Task: estimate the rSCAN result for ScGaN2 (P4/mmm) (remark: doubtful: so small a gap may close between the k-points).
Answer: calculated energy band gap 0.04 eV